First-principles data

Formula	System	Functional	Remark	Result
reaction Ru(cod)(CO)* → Ru(CO)* + cod* on Ru(0001)	cod: 1,5-cyclooctadiene	RPBE//rev-vdW-DF2	this method puts whole depositions too far uphill	reaction energy for separately adsorbed reactants and products 1.00 eV
gaseous TiCl3I	name: trichloroiodotitanium	CCSD(T)//ωB97X-D3(BJ)	-	IE_v 10.09 eV
gaseous W(CO)5	name: pentacarbonyltungsten	ωB97M-V//ωB97X-D3(BJ)	-	change in cation energy upon geometry optimization from the neutral structure -0.22 eV; negative-ion energy change on relaxing from the neutral's geometry -0.18 eV
the gas-phase reaction Se(OtBu)2 → Se(OH)(OtBu) + Me2C=CH2	-	CCSD(T)//PBE0-D3(BJ)	not checked against measurements	single-step barrier height in enthalpy at 298 K 225.1 kJ mol⁻¹
amorphous InGaZnO4	O atom (bonded to 1 In, 2 Ga and 1 Zn; 2.64 Å from the defect) at an O vacancy holding two H (charge 0; as two H on metals; the missing O was bonded to 2 Ga and 1 Zn; nearest metals Ga at 1.7 Å, Ga at 1.9 Å, Zn at 2.0 Å, Zn at 3.8 Å and In at 3.9 Å)	HSE06 on r2SCAN geometries	such values missed their lab check; a learned potential made the glass	C_Q(¹⁷O) 3.23 MHz
CH3CCHC adsorbed on Ni/Si-terminated NiSi(010) (axes b < a < c)	-	RPBE//rev-vdW-DF2	the same calculation in rev-vdW-DF2 missed its lab check	formation energy w.r.t. CH4(g) + H2(g) 4.84 eV
reaction Ir(MeCp)(cod)* → Ir(cyclo[CCH2CH2CHCHCH2CH2CH])(MeCp)* + H* on Ir(111) precovered with 0.6 (MeCp) per nm²	1.61 nm² cell, cod: 1,5-cyclooctadiene	optB88-vdW//rev-vdW-DF2	the same calculation in rev-vdW-DF2 missed its lab check on clean surfaces' barriers; it binds differently on the clean surface; the clean surface's value is doubtful	difference in gas-referenced transition-state energy between the covered and clean surfaces (covered − clean) 0.33 eV
gas-phase dissociation MoO2(acac)⁺ → MoO(acac) + O⁺	acac: acetylacetonato	ωB97M-V//ωB97X-D3(BJ)	not checked against measurements; a ground state's spin is unsure	energy of dissociation at 0 K 12.90 eV
amorphous SiO2 network averaging 1/6 OH group per Si atom (model stoichiometry Si36O75H6)	reaction Si-O + H2 → Si-H + H-O of one molecule with one Si-O bond, at one 1.61 Å bond picked as typical, with the attacked Si bonded to 4 O, and the leaving O to 2 Si at an angle of 134° to the bond	transition-state theory on r2SCAN+rVV10	not checked against measurements; the glass is a bond-switching model; no tunnelling or back reaction	decadic logarithm of the kinetic prefactor in s⁻¹ with the zero-point vibrational term at 25 °C 9.7; lg k at 400 °C (rate constant k in s⁻¹, reactant molecule already beside the bond) -10.6; log10 per-bond rate (s⁻¹, equilibrated with 1 bar of gas, 400 °C) -14.0; decadic logarithm of the kinetic prefactor in s⁻¹ with the zero-point vibrational term at 400 °C 9.9; lg k at 900 °C (rate constant k in s⁻¹, reactant molecule already beside the bond) -1.9; log10 per-bond rate (s⁻¹, equilibrated with 1 bar of gas, 900 °C) -5.3
CH3I* → CH3* + I* on the Al-terminated Al3Ti(110) surface	-	optB88-vdW//rev-vdW-DF2	the same calculation in rev-vdW-DF2 missed its lab check	forward barrier Ea,fwd, referenced to the adsorbed reactant 0.51 eV; transition-state energy referenced to the vapour-phase reactant 0.04 eV
perovskite-type SrSnO3	(001) film at +3% biaxial strain, space group Pnma, pseudocubic axes a ≤ b	LDA	not checked against measurements	a 4.126 Å; lattice constant b 4.126 Å; c 3.919 Å; unit-cell volume per formula unit (V/Z) 66.72 Å³; mean octahedron–anion–octahedron bond angle 155.6 degrees
one Zn adatom on free-standing monolayer 1H-MoS2 with a 21.8° pentagon-heptagon tilt boundary containing Mo-Mo bonds	where it lands, in a periodic sheet of 120 atoms	r2SCAN+rVV10	the cell has a second, opposite boundary	HOMO energy relative to the vacuum level on the atom's side -5.41 eV; LUMO energy referenced to vacuum at the atom-bearing face -5.22 eV